Calculated properties

Compound; Symmetry; System; Theory; Remark; Result
tetragonal Ba2PdAu3Ga4; P-4m2; -; DFT-PBEsol; without LO-TO splitting; highest zone-center phonon 186 cm⁻¹
triclinic CoRh3Bi4P4; P1; -3% biaxial strain in the (100) plane; DFT-r2SCAN; doubtful: the average over energy may be far from the value at the Fermi level itself, and can even change the other way; density of states within about 0.4 eV of the Fermi level 0.193 states/eV per atom
monoclinic LiBi2NbSe6; C2/m; -; DFT-HSE06; -; calculated smallest direct gap 0.978 eV
orthorhombic Mg2SSe; Fmmm; -; PET-MAD-S 1.6 (machine-learned potential); -; volume 19.1 Å³ per atom
monoclinic VFe2Pt2; C2/m; -; DFT-r2SCAN; doubtful: it includes the strain energy of another functional's geometry; formation energy -0.35 eV per atom
tetragonal SrAg2S2; I41/amd; +0.75% uniaxial strain along [100]; DFT-HSE06; -; "calculated smallest direct gap 3.109 eV; hole mass (harmonic mean over directions) 0.534 m_e; energy relative to the unstrained cell 0.163 meV/atom; uniaxial stress, positive in tension 0.361 GPa"
orthorhombic LaCoIr; Imma; at 20 GPa; mBEEF; -; volume 15.2 Å³ per atom
trigonal VSiC2; P3m1; -1% uniaxial strain along [11-20]; HSE12s; -; calculated band gap 0.00 eV